single Ru adatom on bare C54-TiSi2(001) / r2SCAN+rVV10 (remark: the adatom is metastable, as it's lower once it enters or rearranges the surface; the thin slab distorts; the surface is metastable, as it has a lower form) / minimum adatom–Si distance in the ground-state adsorption geometry 2.24 Å / vertical distance above the outermost atom of the clean surface, at the minimum-energy site 1.47 Å / QTAIM (Bader) charge at the minimum-energy site -1.39 e / absolute value of the Hirshfeld-projected spin moment on the adatom, most stable site 0.00 Bohr magnetons
SiHI₂* dissociation to SiI₂* + H* on Ni-terminated δ-Ni₂Si(100) (cell axes ordered b < a < c) / harmonic transition-state theory on rev-vdW-DF2 (remark: this method missed its lab check on barriers; a bond is so stretched that an adsorbate may be little more than its pieces) / log10(k_rev/s⁻¹) at 300 °C, per site at unit coverages 9.2
3C-SiC (F-43m) with Ga on 3.7% of the Si sites (1.8×10²¹ cm⁻³), periodic array of neutral dopants, at the undoped r2SCAN lattice, no spin-orbit coupling / HSE06 on r2SCAN geometries (remark: not checked against measurements) / valence band maximum relative to the Fermi level in the undoped crystal with the same hole density and a uniform neutralising background 0.214 eV
H adatom on Ir(211) precovered with 5.5 H atoms per nm², supercell area of 1.82 nm² / r2SCAN+rVV10//rev-vdW-DF2 (remark: the same calculation in rev-vdW-DF2 missed its lab check on clean surfaces) / ΔEf (vs. H₂(g)) -0.58 eV
the gas-phase dissociation RhMeF2 → RhF2 + CH3 / ωB97M-V//ωB97X-D3(BJ) (remark: not checked against measurements) / bond dissociation energy D_0 1.73 eV
hydroxylated monoclinic ZrO2(-111), with 4.5 bridging OH per nm², reaction OH* + AcOH → OAc* + H2O (AcOH = acetic acid), 1.33 nm² cell, gas at 10 Pa / transition-state theory on ωB97M-V//r2SCAN+rVV10 (remark: r2SCAN+rVV10 missed its lab check on sticking probabilities; an upper limit; includes a rearrangement of the surface; no saddle was found; the product isn't quite the equation's) / log10 of the net turnover frequency in s⁻¹ at 150 °C, neglecting competing reactions 4.5 / log10 of the net turnover frequency in s⁻¹ at 250 °C, neglecting competing reactions 4.5 / log10 of the net turnover frequency in s⁻¹ at 350 °C, neglecting competing reactions 4.4 / log10 of the net turnover frequency in s⁻¹ at 450 °C, neglecting competing reactions 4.4
an isolated pair of neutral H and Os atoms, lowest electronic state found, the interaction energy over the bare nuclei's repulsion / scalar-relativistic r2SCAN (remark: not checked against measurements) / interatomic screening function at 0.07 Å separation 0.528 / interatomic screening function at 0.1 Å separation 0.430 / interatomic screening function at 0.125 Å separation 0.368 / interatomic screening function at 0.15 Å separation 0.316 / interatomic screening function at 0.2 Å separation 0.234 / interatomic screening function at 0.25 Å separation 0.178
Cr5B3 (I4/mcm), r2SCAN structure / HSE06 + Boltzmann transport with a constant mean free path (remark: not checked against measurements) / Δρ⊥/ρ0 (orbital, averaged over three axes, Bλ = 100 T·nm) 3.9 % / Δρ⊥/ρ0 (orbital, averaged over three axes, Bλ = 1000 T·nm) 65 % / relative resistivity change from orbital motion in a longitudinal magnetic field, averaged over three axes at Bℓ = 100 T nm 1.7 % / relative resistivity change from orbital motion in a longitudinal magnetic field, averaged over three axes at Bℓ = 1000 T nm 21 %
α-quartz silica, P_Si–Fᵢ center, charge +1, spin 1/2, about C1 symmetry, nucleus: O with 2 Si at 1.60 to 1.63 Å, 2.41 Å from the atom with the most spin / r2SCAN on HSE06 geometries (remark: HSE06, which gave the structure, may spread the hole too far; in a test radical the isotropic part was over 25% off the all-electron value) / ¹⁷O hyperfine coupling (Axx + Ayy + Azz)/3 -6.89 MHz / A_dip(¹⁷O) (A∥ = A_iso + 2A_dip) -4.38 MHz
loss of one Rh atom from Rh(NO) to give NO in the gas phase / B2GP-PLYP-D3(BJ)//ωB97X-D3(BJ) (remark: not checked against measurements; a ground state's spin is unsure; an atom's spin-orbit lowering may be too small) / bond dissociation energy D_0 3.29 eV
HfZrO₄ (HZO) (Pc, monoclinic), Ti_Hf, polar orthorhombic phase, Hf and Zr in alternate (001) planes, charge -1, spin 1/2, about C1 symmetry, nucleus: Ti with 7 O at 2.03 to 2.42 Å, part of the defect and with the most spin / DD-PBE0 on HSE06 geometries (remark: not checked against measurements) / nuclear quadrupole coupling constant CQ of ⁴⁷Ti 60.1 MHz
atomic F surface species on the Al-terminated (110) face of Al₃Ta / optB88-vdW//rev-vdW-DF2 (remark: the same calculation in rev-vdW-DF2 missed its lab check on binding energies) / Gibbs free energy change on adsorption (harmonic) at 200 °C and 10 Pa -4.57 eV / Gibbs free energy change on adsorption (harmonic) at 300 °C and 10 Pa -4.36 eV / Gibbs free energy change on adsorption (harmonic) at 400 °C and 10 Pa -4.15 eV
monoclinic HfO2 (P21/c), Mn on Hf's site, charge 0, spin 3/2, about C1 symmetry, nucleus: O with 1 Mn at 2.05 Å and 3 Hf at 2.16 to 2.27 Å, 2.05 Å from the atom with the most spin / HSE06 hybrid DFT / ¹⁷O hyperfine coupling (Axx + Ayy + Azz)/3 -0.14 MHz / A_dip(¹⁷O) (A∥ = A_iso + 2A_dip) 2.04 MHz / ¹⁷O CQ -2.76 MHz / asymmetry of the EFG tensor 0.21 / atomic spin population (Voronoi partitioning) -0.018 electrons / p-projected spin magnetization within the atom's PAW sphere -0.025 electrons
5-layer stack of WSe2 in AbA CaC AbA BaB AbA stacking, registry given bottom first, anions in caps / rev-vdW-DF2 (remark: not checked against measurements) / out-of-plane distance between the interfacial atomic planes of layers 1 and 2 from the bottom 3.186 Å / out-of-plane distance between the interfacial atomic planes of layers 2 and 3 from the bottom 3.186 Å / out-of-plane distance between the interfacial atomic planes of layers 3 and 4 from the bottom 3.178 Å / out-of-plane distance between the interfacial atomic planes of layers 4 and 5 from the bottom 3.177 Å
tin on the gallium site with added hydrogen near the interface of a-Al₂O₃ on a-InGa₃Zn₂O₈, z = 0.7 Å into amorphous InGa₃Zn₂O₈, with z = 0 at interface 1 / TASK (remark: one site in one model; an unsure charge correction; the same calculation in HSE06 missed its lab check) / trap energy ET − EV for the +2/0 transition, with respect to the a-InGa₃Zn₂O₈ valence band 1.68 eV
one Se atom on free-standing monolayer h-BN with a divacancy, at the transition state for passing through / r2SCAN+rVV10 (remark: bonds of the sheet break open) / highest harmonic vibrational frequency of the guest (sheet fixed) 336 cm-1 / 2nd highest harmonic vibrational frequency of the guest (sheet fixed) 321 cm-1 / harmonic wavenumber of the guest with the sheet held still (3rd highest mode, negative if imaginary) -105 cm-1
bare (0001) face of ruthenium, reaction AlCl3 → AlCl2* + Cl*, surface cell area 1.01 nm² / RPBE//r2SCAN+rVV10 (remark: r2SCAN+rVV10 missed its lab check on barriers) / activation barrier from the adsorbed state 0.07 eV / apparent barrier (transition state vs. separated reactants) -1.04 eV
gaseous BMe2(Me-amd), Me-amd: N,N'-dimethylacetamidinato / PBE0-D3(BJ) / B-C bond distance, center to ligand 1.599 Å / B-N bond distance, center to ligand 1.608 Å / intrinsic atomic orbital charge on the central B 0.30 e / q_Bader(B), central atom 2.05 e
one additional C atom incorporated in an amorphous TiSi matrix, in one cell, at the highest saddle of the easiest endless path, with nearby atoms Si 1.87, Si 1.93, Ti 2.01, Ti 2.05, Ti 2.39 Å away / r2SCAN meta-GGA (remark: a learned potential made the glass; no mode is imaginary here, as the unstable one also moves the host) / lowest of the three C vibrational frequencies with host atoms fixed 90 cm-1 / frequency of the second-lowest of the three carbon vibrational modes with the host held fixed 653 cm-1 / carbon vibrational wavenumber in the fixed host (highest of three modes) 723 cm-1
gas-phase dissociation GeH3(OiPr)⁻ → GeH2(OiPr)⁻ + H / ωB97M-V//ωB97X-D3(BJ) (remark: not checked against measurements; the ion is at best metastable) / ΔE_diss(0 K) 0.96 eV
H₂SO₄-induced splitting of Si(OH)₃-OSi(OH)₃ (SiO₂ model cluster) at its Si–O bond under aqueous conditions, explicit solvation by 3 extra waters, 1 molar etchant in preassociated form, associative channel / PBE0-D3(BJ)/SMD//B3LYP-D4 (remark: this method missed its lab check; the change with temperature is unreliable) / log10 of the Eyring rate constant per bond (s⁻¹) at 80 °C and 1 M preassociated etchant 2.0 / log10 of the Eyring rate constant per bond (s⁻¹) at 160 °C and 1 M preassociated etchant 1.9
a-In–Ga–Zn–O with cation ratio In:Ga:Zn = 5:1:6, O atom (neighbours Ga at 1.85 Å (which has 4 O), Zn at 2.03 Å (4 O), In at 2.12 Å (5 O); 3.22 Å from the defect) at an O vacancy (charge 0; the missing O was bonded to 3 In; nearest metals In at 1.3 Å, In at 2.2 Å, In at 3.0 Å, Zn at 3.3 Å and In at 3.3 Å) / r2SCAN meta-GGA (remark: not checked against measurements; a learned potential made the glass; includes a lasting rearrangement of the glass; with the core hole its sign may differ) / initial-state O 1s core-level binding energy shift relative to the O average in the defect-free film -0.19 eV / O 1s binding energy shift without final-state effects, relative to the same atom in the absence of the defect -0.83 eV
AlH(CH₃)₂Cl_ad → Al(CH₃)₂Cl_ad + H_ad on Al-terminated γ-TiAl (110) / harmonic transition-state theory on optB88-vdW//rev-vdW-DF2 (remark: the same calculation in rev-vdW-DF2 missed its lab check on barriers; a bond is so stretched that an adsorbate may be little more than its pieces; the saddle has no imaginary mode on a rigid slab) / log10(kf/s⁻¹) at 200 °C 12.2 / log10(kf/s⁻¹) at 300 °C 12.2 / log10(kf/s⁻¹) at 400 °C 12.2
an adatom of Cl on free-standing monolayer h-BN / rev-vdW-DF2 (remark: the conduction band edge is a weakly bound state; such values missed their lab check) / donor ionization energy (+1/0) 5.32 eV / (0/−1) CTL below the CBM 2.84 eV
Si₄O₅N₂ glass, reaction Si-O + NH3 → Si-NH2 + H-O of one molecule with one Si-O bond, lowest among the bonds of this kind examined / r2SCAN on r2SCAN+rVV10 geometries (remark: barely checked against measurements; a learned potential made the glass; probably about 0.2 eV too low, to judge by coupled cluster on molecules) / saddle-point energy (isolated molecule + pristine glass taken as zero) 0.50 eV
Ba–Bi pair (neutral atoms, isolated), energies in the center-of-mass system, collision at zero impact parameter, lowest state found / scalar-relativistic ωB97M-V (remark: not checked against measurements) / apsis of the collision at 300 eV 1.071 Å / apsis of the collision at 1000 eV 0.798 Å / apsis of the collision at 3000 eV 0.584 Å
Y/Nb-codoped HfO₂ in the antipolar Pbca phase, 3.12 cation% Y and 3.12 cation% Nb, relaxed lattice parameters and positions (zero stress), one Hf₃₀YNbO₆₄ SQS, no configurational averaging / r2SCAN+rVV10 / Y effective coordination number 6.9 / mean bond length around Y 2.259 Å / Hf effective coordination number 6.8 / mean bond length around Hf 2.134 Å / Nb effective coordination number 6.6 / mean bond length around Nb 2.050 Å
amorphous InGaZnO₄ cooled from the melt at 270 K/ps, Ga atom (with a share of the trapped electrons; neighbours O at 1.84, 1.84 and 1.86 Å; nearest metal In at 2.57 Å; 3.54 Å from the defect) at interstitial H (charge -1; as a hydroxyl; nearest metals Zn at 2.6 Å, Zn at 2.7 Å, Zn at 2.8 Å, In at 2.9 Å and In at 3.3 Å) / HSE06 on r2SCAN geometries (remark: such values missed their lab check; a learned potential made the glass; metals trap two of the electrons, and in HSE06 such forms are almost never as stable as charge +1; includes a lasting rearrangement of the glass) / ⁷¹Ga NMR quadrupolar coupling parameter C_Q 10.0 MHz / asymmetry ηQ of the quadrupole coupling tensor 0.40
a-In–Ga–Zn–O with cation ratio In:Ga:Zn = 2:2:1, In atom (bonded to 6 O at 2.05 to 2.36 Å), defect-free quenched configuration #4 / LAK on r2SCAN geometries (remark: such values missed their lab check, which had only other elements; a learned potential made the glass) / C_Q(¹¹⁵In) 76 MHz
an O vacancy near the interface of amorphous HfO2 on monolayer WSe2, 5.0 Å into the amorphous HfO2 from interface 2, at a site bonded to 3 Hf / r2SCAN+rVV10 (remark: one site in one model; shallow levels aren't counted; the defect moves or rebonds away from this site; a lower structure may be missing) / charge state stable throughout the bandgap of single-layer WSe₂ 2 e
gas-phase dissociative ionization e⁻ + Ag(CNMe) → Ag + CNMe⁺ + 2 e⁻, CNMe: methyl isocyanide / CCSD(T)//ωB97X-D3(BJ) (remark: not checked against measurements) / thermodynamic energy threshold E_thr at 0 K 11.55 eV
RhAl (Pm-3m) / r2SCAN meta-GGA / lattice parameter a 2.979 Å; vs measured: a = 2.99 Å (CsCl type)